r2SCAN meta-GGA predicts that interstitial H near the interface of amorphous Al2O3 on β-Ga2O3(-201) (1.1 Å deep in the amorphous Al₂O₃ measured from interface #2, number of bonds: 1 to O for charge +1 e, 1 to Ga for charge -1 e) (remark: one site in one model; a metastable level in HSE06; the H stays a proton, with its electrons on the stack's own atoms; the same calculation in HSE06 missed its lab check) has a defect transition energy (0/-1) measured upward from the top of the β-Ga₂O₃ valence band of 1.65 eV.